Computed values

Crystal  Space group  Case  Theory  Remark  Result
Fe5Ge3  Im-3m  -  PBEsol+DMFT  -  maximum dynamically screened moment of a d shell in the paramagnetic state 2.311 μ_B; maximum equal-time d-shell moment 2.569 μ_B
GaCo2Ir  F-43m  Mn substitutional on Co (MnCo) (next to 4 Co and 4 Ir), 25% Mn  PBEsol+DMFT  -  maximum dynamically screened moment of a d shell in the paramagnetic state 3.435 μ_B; maximum equal-time d-shell moment 3.627 μ_B
Ti3TaC4  Cmmm  neutral missing Ti atom (VTi) (site 1 of 2), 32-atom cell  PBEsol+DMFT  -  maximum dynamically screened moment of a d shell in the paramagnetic state 0.087 μ_B; maximum equal-time d-shell moment 1.489 μ_B
CuNiLaSi2  -  slab cut parallel to the (100) plane, about 8 Å thick (on the ordered crystal's own axes)  PBEsol+DMFT  -  maximum dynamically screened moment of a d shell in the paramagnetic state 0.055 μ_B; maximum equal-time d-shell moment 0.993 μ_B; mass enhancement m*/m 1.054
GaCuRhTa  F-43m  -  PBEsol+DMFT  -  maximum dynamically screened moment of a d shell in the paramagnetic state 0.025 μ_B; maximum equal-time d-shell moment 1.223 μ_B; mass enhancement m*/m 1.032
D03 Fe3Ge  -  Cu substitutional on Fe (CuFe) (next to 8 Fe), 8.33% Cu  PBEsol+DMFT  -  maximum dynamically screened moment of a d shell in the paramagnetic state 2.344 μ_B; maximum equal-time d-shell moment 2.607 μ_B
Al3Ni2Ta  P4/mmm  -  PBEsol+DMFT  -  maximum dynamically screened moment of a d shell in the paramagnetic state 0.035 μ_B; maximum equal-time d-shell moment 0.924 μ_B; mass enhancement m*/m 1.093
Pt3MnY2Si4  P-4m2  Ni substitutional on Mn (NiMn), 1 in 4  PBEsol+DMFT  -  maximum dynamically screened moment of a d shell in the paramagnetic state 2.991 μ_B; maximum equal-time d-shell moment 3.273 μ_B
double perovskite NiMnSc2O6  -  (010) face, 5.3 Å film  PBEsol+DMFT  not the ground state  maximum dynamically screened moment of a d shell in the paramagnetic state 2.892 μ_B; maximum equal-time d-shell moment 3.100 μ_B
TaPt2Si3  -  (010) film, about 9 Å thick (on the ordered crystal's own axes), with Ti for the outermost Ta  PBEsol+DMFT  -  maximum dynamically screened moment of a d shell in the paramagnetic state 0.252 μ_B; maximum equal-time d-shell moment 1.645 μ_B; mass enhancement m*/m 1.153
NiTe  I4/m  -  PBEsol+DMFT  -  maximum dynamically screened moment of a d shell in the paramagnetic state 0.092 μ_B; maximum equal-time d-shell moment 0.983 μ_B; mass enhancement m*/m 1.320
Cs3MnI5  I4/mcm  -  PBEsol+DMFT  -  maximum dynamically screened moment of a d shell in the paramagnetic state 4.846 μ_B; maximum equal-time d-shell moment 4.862 μ_B
NiPdSr2As4  Pm  -  PBEsol+DMFT  -  maximum dynamically screened moment of a d shell in the paramagnetic state 0.067 μ_B; maximum equal-time d-shell moment 0.992 μ_B; mass enhancement m*/m 1.127
AlFe2  I41/amd  (001) face, 16.7 Å film  PBEsol+DMFT  -  maximum dynamically screened moment of a d shell in the paramagnetic state 1.848 μ_B; maximum equal-time d-shell moment 2.304 μ_B
W2Ta3TiN6  P3m1  neutral missing W atom (VW) (site 1 of 2), 48-atom cell  PBEsol+DMFT  -  maximum dynamically screened moment of a d shell in the paramagnetic state 0.220 μ_B; maximum equal-time d-shell moment 1.418 μ_B
In4Mo2Sc  I4/mmm  -  PBEsol+DMFT  -  maximum dynamically screened moment of a d shell in the paramagnetic state 0.206 μ_B; maximum equal-time d-shell moment 1.801 μ_B; mass enhancement m*/m 1.144